First-principles data

1. beta-USi2(10-11) surface: DFT-r2SCAN (remark: on (10−11), next to Si and U) E_ads(dissociated H2, adjacent fragments, r2SCAN) 0.14 eV
2. alpha-MgAgSb(310) surface: DFT-r2SCAN surface energy γ 0.63 J/m^2